Simulation summary

r2SCAN run on B1 Nb1 Ni1 (Cmcm, No. 63) finished: formation energy = -0.60 eV/atom
r2SCAN+rVV10 run on defect chalcopyrite CdAl2Te4 finished: formation energy = -0.55 eV/atom
r2SCAN+U run on 3R-AgFeO2, neutral oxygen monovacancy, O-rich finished: formation energy = 3.93 eV
PBEsol run on La4 Pb3 (I-43d, No. 220) finished: bulk modulus = 49 GPa